| compound | space group | system | theory | remark | result |
|---|---|---|---|---|---|
| Cd₃Ta(H₂PO₃)₈·4H₂O | P1, #1 | - | r²SCAN+rVV10 | the magnetic order is undecided | magnetization M 0.05 Bohr magnetons per atom |
| ordered Hf₀.₅Zr₀.₅N | R3̄m, #166 | (101̄4)-oriented surface | r2SCAN meta-GGA | - | meta-GGA (r2SCAN) adsorption energy for *O -1.234 eV |
| InS₃Sc | I4₁/amd, #141 | - | r²SCAN+rVV10 | - | density 3.68 g/cc; energy relative to competing phases 33 meV per atom; cohesive energy 4.66 eV/atom |
| Sc₂Te₄V | Cm, #8 | - | r2SCAN meta-GGA | - | Wulff area fraction of the main facet family 52 % |
| GeRhTe₄ | C2/m, #12 | - | r²SCAN+rVV10 | - | G 23 GPa; E 61 GPa |
| CCaMn | P4₂/nnm, #134 | - | r²SCAN+rVV10 | - | average volume per atom 17.3 Å^3/atom |
| CoPZr | Pnma, #62 | (101)-oriented surface, ISPIN = 1 | r²SCAN+rVV10 | - | surface energy 2.34 J m-2 |
| Cu₂GeSe₄Sr | Ama2, #40 | - | HSEsol | - | magnetization M 0.00 Bohr magnetons per atom |
| Al₃₁BiGe₁₆S₁₆ | P2, #3 | - | an optimally tuned hybrid (PBE-based) | - | tuned percentage of short-range HF exchange 29.8 %; Wannier function spread (tuning orbital) 3.78 Å² |
| CuZnGaSe3 | I-42d | - | r²SCAN+rVV10 | - | area-weighted mean surface energy from the Wulff construction 0.60 J m-2; Wulff area fraction of the main facet family 38 %; equilibrium morphology flatness 1; elongation of the Wulff polyhedron 1.1; sphericity of the equilibrium crystal shape 0.92; formation energy of a 5 nm nanoparticle -0.538 eV/atom |
| hafnium tungstate | C2/c, #15 | - | HSE06 hybrid DFT | - | heat of formation -2.50 eV/atom |
| aluminum | Fm3̄m, #225 | (110)-oriented surface | the study of adsorption in HSE06+D4 (starting from r²SCAN's structures) | - | HSE06+D4 adsorption energy of chlorine -1.788 eV |